Computed values

Ta3NbO10 (Pm), +0.5% uniaxial strain along [010]; DFT (PBE); volume per atom: 14.2 A^3/atom
Li₂TaAsO₆ (R-3); PW91; calculated lowest direct band-gap energy E_dir: 3.255 eV